## In3Ga4SbAs6 (Cm)
r²SCAN results
unit-cell parameter a: 18.32 Å
length of lattice vector b: 4.179 Å
c: 10.22 Å
mass per unit volume: 5.465 g/cm^3
mean nearest-neighbour distance: 2.514 Å
conventional unit cell angle β: 111.9 °

## In2BAl2Sb5 (Imm2)
PET-OMat-S (machine-learned potential) results
formation energy: 0.1 eV per atom

## CdAlSbTe (R3m)
PBEsol results
atomic volume: 31 Å^3/atom

## Ti2Rh2Co3Ni (Fmmm)
rev-vdW-DF2 results
DOS near EF (about ±0.2 eV): 1.135 states/eV per atom

## Y2Sc2Si2N (I4/mmm)
HISS results
atomic volume: 20 Å^3/atom

## PdGa7 (Fm-3m)
PBEsol results
formation energy: -0.1 eV per atom

## Au3Ag2In (P-6m2)
HSE06 results
lowest zone-center optical phonon frequency (negative if imaginary): 32.92 cm^-1

## Mg2RuPtCu4 (I4/mmm)
LDA results
magnetic moment per atom: 0.0 μ_B/atom

## cubic perovskite KTaO3, ε_[110] = +1%, uniaxial
MGGAC results
computed energy gap: 2.7 eV
observed: unstrained KTaO3 (cubic perovskite, Pm-3m): band gap = 3.62 eV (286 K, second of two analyses of same data, Faraday effect)

## VAu7 (Fm-3m), in the VRh7 lattice
r²SCAN results
magnetic moment per atom: 0.4 μ_B/atom

## CaCu4In (F-43m)
PBEsol results
DOS near EF (about ±0.2 eV): 0.478 states/eV per atom
free-carrier plasma energy averaged over all directions: 5.081 eV
mean ρ0 × λ over crystal directions: 11.42 10⁻¹⁶ Ω m²

## SrPt2In2 (I4/mmm)
PBEsol results
lowest zone-center optical phonon frequency (negative if imaginary): 77.28 cm^-1
phonon contribution to the basal-plane electrical resistivity at 300 K: 12.35 μΩ-cm
e-ph resistivity at 300 K (I ∥ c): 14.13 μΩ-cm
electron-phonon coupling constant λ: 0.394
mean free path le of conduction electrons at 300 K: 9.681 nm

## AlB2-type BaGa2 (P6/mmm)
r2SCAN+D3(BJ) results
computed energy gap: 0.0 eV

## Ti2Pt2GeSn (R3m)
rSCAN results
computed energy gap: 1.0 eV

## AgCuIn2Bi2 (F222)
vdW-DF-C09 results
DOS near EF (about ±0.2 eV): 0.392 states/eV per atom

## ferroelectric LiNbO3 (R3c), +1% biaxial strain in the (11-20) plane
evGW@r2SCAN results
computed energy gap: 5.9 eV
observed: unstrained LiNbO3 (R3c): band gap = 4.19 eV (ultraviolet reflectivity)

## LaLuV2O8 (I-4m2), +1% biaxial strain in the (001) plane, other dimensions held
PET-MAD-S 1.6 (machine-learned potential) results
energy relative to the unstrained structure: 2.110 meV atom⁻¹
average in-plane normal stress (+ tensile, − compressive): 2.352 GPa

## Mg2Sc3Cu (P4/mmm)
PBEsol results
formation energy: -0.1 eV per atom

## ZnInGaZrN4 (Pm)
HSE06 results
lowest zone-center optical phonon frequency (negative if imaginary): 102.9 cm^-1

## ZnSc2ZrN4 (I-4)
PBEsol results
low-frequency dielectric constant: 13

## Hg4S2SeTe (Amm2)
PBEsol results
incompressibility: 52 GPa

## Ga (Cmcm), at a pressure of 6 GPa
mTASK results
DOS near EF (about ±0.2 eV): 0.270 states/eV per atom
Fermi-surface average of vF: 16.50 10⁵ m/s

## FrKCl2 (R-3m)
PET-MAD-S 1.6 (machine-learned potential) results
stiffness matrix element C44: 9.46 GPa
Voigt-Reuss-Hill Poisson ratio ν_VRH: 0.292
longitudinal wave velocity of the polycrystalline aggregate: 2.597 km/s
polycrystalline transverse sound velocity: 1.407 km/s
elastic-constant Debye temperature TD: 138.7 K

## ScMoN3 (Ama2), +4.5% (100) biaxial strain, out-of-plane dimension fixed
MACE-MPA-0 (machine-learned potential) results
energy relative to the unstrained structure: 29.61 meV atom⁻¹
average in-plane normal stress (+ tensile, − compressive): 6.479 GPa